Computed values

At the ωB97M-V//ωB97X-D3(BJ) level, the gas-phase ion-pair formation e⁻ + HfCl3(NH3) → HfCl3⁻ + NH3⁺ + e⁻ (remark: not checked against measurements) shows a 0 K thermochemical threshold energy of 9.81 eV.

According to PBEsol (partly with r2SCAN force constants) + T-matrix and Boltzmann transport, strontium on the indium site in bixbyite indium oxide (Ia3̄) (In site with S₆ symmetry, charge state -1, free-carrier scattering neglected, defect concentration 1 × 10²⁰ cm⁻³) (remark: the same calculation in r2SCAN missed its lab check on dopants that give free carriers; the defect's scattering is probably a little low) has a relative reduction in κph (300 K) of 9.0 % and a thermal resistivity increment ΔW (300 K) of 7.7 m K/kW.

According to r2SCAN with HSE06 band edges, an interstitial chlorine atom in magnesium oxide (remark: a lower state may be missing; a further charge may be stable) has a lowest stable charge state of -1 e.

According to r2SCAN+rVV10, the reaction P(SiH3)3(g) → P(SiH3)2* + SiH3* (dissociative adsorption) at the two atoms of one dimer (bare Si and bare Si) on otherwise hydrogen-covered silicon (001)-(2×1) surface (A = 2.36 nm² per surface cell) has a transition-state interatomic distance of the P–Si bond made in the reaction of 2.28 Å, a d(Si–Si) at the TS (bond formed) of 2.75 Å, a transition-state interatomic distance of the P–Si bond broken in the reaction of 2.43 Å and a νi(TS), lower bound of 134 cm^-1.

According to r2SCAN-D4//ωB97X-D3(BJ), the gas-phase dissociative ionization e⁻ + Co(CO)2(NO)(CNMe) → Co(CO)(NO)(CNMe) + CO⁺ + 2 e⁻ (CNMe: methyl isocyanide) (remark: not checked against measurements) has a 0 K thermochemical threshold energy of 15.73 eV.

At the transition-state theory on HSE06-D3(BJ)//r2SCAN+rVV10 level, tetrakis(dimethylamido)molybdenum adsorbed on a-Ta₂O₅ (4.7 OH/nm²) (1.27 nm² periodic slab, gas held at 10 Pa) (remark: not checked against measurements; one patch of a glass that a learned potential made; the slab has a lower form) shows a log10 θ_mol,eq (fractional, non-reactive) at 250 °C of -7.9.

At the transition-state theory on HSE06-D3(BJ)//r2SCAN+rVV10 level, the reaction N-H* + SiHCl3 → N-SiHCl2* + HCl on a-Si₃N₄ with 4.3 NH₂/nm² and 4.3 NH/nm² (1.16 nm² periodic slab, gas held at 10 Pa) (remark: r2SCAN+rVV10 missed its lab check on sticking probabilities; includes a surface proton's move; its edge-sharing tetrahedra may be unusually reactive; one patch of a glass that a learned potential made; the slab has a lower form) shows an Ea(from adsorbed state, 250 °C) in the Arrhenius rate law of 0.48 eV and a common logarithm of the forward reaction rate coefficient (per second, from the adsorbed state) at 250 °C of 8.1.

According to HSE06 on r2SCAN geometries, an In atom (bonded to 5 O; 3.72 Å from the defect) at interstitial H (charge -1; as H on metal; nearest metals In at 1.8 Å, In at 2.2 Å, In at 2.5 Å, In at 3.0 Å and In at 3.2 Å) in amorphous indium-gallium oxide (2:1 In:Ga) (remark: such values missed their lab check, which had only other elements; a learned potential made the glass; usually not the lowest form at this charge; includes a lasting rearrangement of the glass) has a ¹¹⁵In quadrupolar coupling constant C_Q of -223 MHz.

At the r2SCAN+rVV10 level, Hf(NEtMe)4 adsorbed on amorphous SiO2 with 4.1 OH per nm² (0.69 intact molecules per nm²) (remark: one small patch, and a learned potential made the glass; the surface is metastable, as it has a lower form; at best metastable, as a reacted form is lower in r2SCAN+rVV10) shows a Bader charge on the adsorbate (net, positive for electron loss) of 0.07 e and an adsorption-induced vacuum level shift of -0.63 eV.

According to ωB97M-V//ωB97X-D3(BJ), the gas-phase dissociation TaCl2(OMe)⁻ → TaCl(OMe) + Cl⁻ (remark: not checked against measurements; a ground state's spin is unsure; spin-contaminated) has a dissociation energy D_0 of 1.87 eV.

At the r2SCAN+rVV10 level, one HCl molecule in OSG (SiCOH) with two methyl groups per three Si atoms (modeled as Si₂₇C₁₈O₄₅H₅₄) (lowest-energy solute site in one amorphous cell, centred 2.92 Å from the nearest atom of the solute-free host, minimum solute–host separation r(H–O) = 1.91 Å) (remark: not checked against measurements; the glass is a bond-switching model) shows an insertion energy (from the gas phase, negative when bound) of -0.41 eV and a ZPE correction to the solution energy of 0.05 eV.

According to RPBE ΔSCF on r2SCAN+rVV10 geometries, a surface Mo atom (bonded to 10 Mo, and to C of the adsorbate; level with the adsorbate-free surface's top heavy atom) beside the adsorbed product of the step Ru(dmbd)(CO)3 → Ru(dmbd)(CO)2* + CO* (dmbd = 2,3-dimethylbutadiene) on bare Mo(110) (coverage 0.89 per nm²) (remark: its lab check passed, but had no case like this; the product may have lower forms) has a binding energy of the Mo 3d5/2 photoemission line (zero at the Fermi level, calibrated using one measured line) of 227.73 eV and a Mo 3d5/2 BE shift from the substrate signal of -0.16 eV.